DFT results

[DFT-LDA] Sn3TiS4Te2Se2 in C2/m, monoclinic (remark: doubtful: it includes the strain energy of another functional's geometry): ΔE_mix vs. C2/m TiSn3S4Te4 and C2/m TiSn3S4Se4 = -2.617 meV per atom